Computed values

diamond-cubic germanium in Fd-3m, Cd at a substitutional site, at the measured lattice, charge -1, spin 1/2, about Cs symmetry, nucleus: Ge with 4 Ge at 2.45 Å, 3.93 Å from the atom with the most spin, mean of 2 alike; PBEsol on HSE06 geometries (remark: probably depends on the cell's size; sensitive to the k-mesh; the isotropic part lacks core polarization); isotropic ⁷³Ge hyperfine coupling a: -3.66 MHz; axial ⁷³Ge hyperfine coupling b (A∥ = a + 2b): -1.66 MHz